DFT results

According to r2SCAN+rVV10, NH2 adsorbed on amorphous SiO2 with 2.1 OSiMe3 and 2.1 OH per nm² (coverage 0.69 per nm², intact) (remark: distant slab atoms move, so it may depend on the cell's size; one small patch, and a learned potential made the glass; the surface is metastable, as it has a lower form; at best metastable, as a reacted form is lower in r2SCAN+rVV10) has a shortest H-bond distance r(H···N), surface O-H donor of 1.73 Å and a largest N-H bond length change upon adsorption of -0.003 Å.